compound, space group, functional, remark, formation energy from the elements [eV atom⁻¹]
Rh2Pt5Ni, "I4/mmm, no. 139", GGA-PBEsol, -, -0.02
TiW3C4, "Pmm2, no. 25", HSE, doubtful: it includes the strain energy of another functional's geometry, -0.17
BaAl2Se4, I4/m, MACE-MPA-0 (machine-learned potential), -, -1.26
ZnPd2Ba, "R-3m, no. 166", optB88-vdW, -, -0.59
YNiInSi2, I-4m2, LAK, -, -0.30
Zn4MgS5, "R-3m, no. 166", GGA-PBEsol, -, -0.74
NbTa2C2, "C2/c, no. 15", WC, doubtful: it includes the strain energy of another functional's geometry, -0.65
EuFeCoP2, I-4m2, MACE-MPA-0 (machine-learned potential), -, -0.92
NiFeP, "P4/nmm, no. 129", RPA@PBEsol, doubtful: it includes the strain energy of another functional's geometry, -0.32
GaPdRh2, "I4/mmm, no. 139", PET-MAD-S 1.6 (machine-learned potential), -, -0.28
CaFI, "P4/nmm, no. 129", PET-MAD-S 1.6 (machine-learned potential), -, -3.16
GaAgSSe, "I212121, no. 24", WC, -, -0.47
ZnMg4Se5, "I-4m2, no. 119", HSE, doubtful: it includes the strain energy of another functional's geometry, -1.30
AuAgY2Sr2Se2Te4, "Amm2, no. 38", GGA-PBEsol, -, -1.31
RuBaP, "P4/nmm, no. 129", MACE-MPA-0 (machine-learned potential), -, -0.85
VCaO2, "R-3m, no. 166", HSE, not the ground state, -2.70